First-principles data

## gas-phase reaction YCp2(OH) → YCp2 + OH
a collision-limit estimate on CCSD(T)//PBE0-D3(BJ) results
remark: not checked against measurements; the program warned about an electronic state
upper bound on log10(k∞/s⁻¹) at 200 °C: -41.3
upper bound on log10(k∞/s⁻¹) at 300 °C: -31.2
upper bound on log10(k∞/s⁻¹) at 400 °C: -24.0

## the gas-phase reaction GaMe2(dmp) → GaMe2 + dmp, dmp: 3-dimethylaminopropyl
a collision-limit estimate on PBE0-D3(BJ) results
remark: not checked against measurements
upper bound on log10(k∞/s⁻¹) at 200 °C: -18.4
upper bound on log10(k∞/s⁻¹) at 300 °C: -11.5
upper bound on log10(k∞/s⁻¹) at 400 °C: -6.7

## gas-phase reaction Y(dmap)3 → Y(dmap)2 + dmap, dmap: 1-dimethylamino-2-propoxo
a collision-limit estimate on r2SCAN-D4//PBE0-D3(BJ) results
remark: not checked against measurements; the functionals disagree widely
upper bound on log10(k∞/s⁻¹) at 200 °C: -32.6
upper bound on log10(k∞/s⁻¹) at 300 °C: -23.1
upper bound on log10(k∞/s⁻¹) at 400 °C: -16.5

## gas-phase reaction WCl5(NH3) → WCl5 + NH3
a collision-limit estimate on ωB97M(2)//PBE0-D3(BJ) results
remark: not checked against measurements; spin-orbit coupling is treated only roughly
upper bound on log10(k∞/s⁻¹) at 200 °C: 4.0
upper bound on log10(k∞/s⁻¹) at 300 °C: 6.3
upper bound on log10(k∞/s⁻¹) at 400 °C: 7.8

## gas-phase reaction AlHEt2 → AlEt2 + H
a collision-limit estimate on CCSD(T)//PBE0-D3(BJ) results
remark: not checked against measurements
upper bound on log10(k∞/s⁻¹) at 200 °C: -23.0
upper bound on log10(k∞/s⁻¹) at 300 °C: -16.1
upper bound on log10(k∞/s⁻¹) at 400 °C: -11.3

## the gas-phase reaction BMe2(Me-amd) → BMe2 + Me-amd, Me-amd: N,N'-dimethylacetamidinato
a collision-limit estimate on PBE0-D3(BJ) results
remark: not checked against measurements
upper bound on log10(k∞/s⁻¹) at 200 °C: -33.6
upper bound on log10(k∞/s⁻¹) at 300 °C: -24.2
upper bound on log10(k∞/s⁻¹) at 400 °C: -17.6

## gas-phase reaction Ti(OH) → Ti + OH
a collision-limit estimate on ωB97M(2)//PBE0-D3(BJ) results
remark: not checked against measurements; a ground state's spin is unsure
upper bound on log10(k∞/s⁻¹) at 200 °C: -31.6
upper bound on log10(k∞/s⁻¹) at 300 °C: -23.3
upper bound on log10(k∞/s⁻¹) at 400 °C: -17.5

## gas-phase reaction Rh(MeCp)(chd) → Rh(MeCp) + chd, chd: 1,3-cyclohexadiene
a collision-limit estimate on ωB97M(2)//PBE0-D3(BJ) results
remark: not checked against measurements
upper bound on log10(k∞/s⁻¹) at 200 °C: -20.8
upper bound on log10(k∞/s⁻¹) at 300 °C: -13.5
upper bound on log10(k∞/s⁻¹) at 400 °C: -8.4

## gas-phase reaction SiF3(OtBu) → SiF2(OtBu) + F
a collision-limit estimate on r2SCAN-D4//PBE0-D3(BJ) results
remark: not checked against measurements
upper bound on log10(k∞/s⁻¹) at 200 °C: -55.9
upper bound on log10(k∞/s⁻¹) at 300 °C: -43.0
upper bound on log10(k∞/s⁻¹) at 400 °C: -34.0

## the gas-phase reaction GaH2Me → GaH2 + Me
a collision-limit estimate on ωB97M-V//PBE0-D3(BJ) results
remark: not checked against measurements
upper bound on log10(k∞/s⁻¹) at 200 °C: -17.0
upper bound on log10(k∞/s⁻¹) at 300 °C: -10.9
upper bound on log10(k∞/s⁻¹) at 400 °C: -6.6

## gas-phase reaction [BeF2]2 → 2 BeF2
a collision-limit estimate on ωB97M-V//PBE0-D3(BJ) results
remark: not checked against measurements
upper bound on log10(k∞/s⁻¹) at 200 °C: 0.7
upper bound on log10(k∞/s⁻¹) at 300 °C: 3.6
upper bound on log10(k∞/s⁻¹) at 400 °C: 5.5

## gas-phase reaction PtCl2(tmeda) → PtCl(tmeda) + Cl, tmeda: tetramethylethylenediamine
a collision-limit estimate on ωB97M(2)//PBE0-D3(BJ) results
remark: not checked against measurements
upper bound on log10(k∞/s⁻¹) at 200 °C: -26.2
upper bound on log10(k∞/s⁻¹) at 300 °C: -18.5
upper bound on log10(k∞/s⁻¹) at 400 °C: -13.1

## gas-phase reaction Nb(vinyl)Cl4 → NbCl4 + vinyl
a collision-limit estimate on ωB97M(2)//PBE0-D3(BJ) results
remark: not checked against measurements
upper bound on log10(k∞/s⁻¹) at 200 °C: -3.5
upper bound on log10(k∞/s⁻¹) at 300 °C: 0.4
upper bound on log10(k∞/s⁻¹) at 400 °C: 3.1

## gas-phase reaction AuMe3(vtms) → AuMe3 + SiMe3(vinyl), vtms: vinyltrimethylsilane
a collision-limit estimate on ωB97M-V//PBE0-D3(BJ) results
remark: not checked against measurements
upper bound on log10(k∞/s⁻¹) at 200 °C: 10.3
upper bound on log10(k∞/s⁻¹) at 300 °C: 12.0
upper bound on log10(k∞/s⁻¹) at 400 °C: 13.1

## the gas-phase reaction ZrF3Cl → ZrF2Cl + F
a collision-limit estimate on ωB97M(2)//PBE0-D3(BJ) results
remark: not checked against measurements
upper bound on log10(k∞/s⁻¹) at 200 °C: -53.3
upper bound on log10(k∞/s⁻¹) at 300 °C: -41.0
upper bound on log10(k∞/s⁻¹) at 400 °C: -32.3

## gas-phase reaction Al(CH2tBu)Cl2 → AlCl2 + CH2tBu
a collision-limit estimate on CCSD(T)//PBE0-D3(BJ) results
remark: not checked against measurements
upper bound on log10(k∞/s⁻¹) at 200 °C: -17.2
upper bound on log10(k∞/s⁻¹) at 300 °C: -10.7
upper bound on log10(k∞/s⁻¹) at 400 °C: -6.2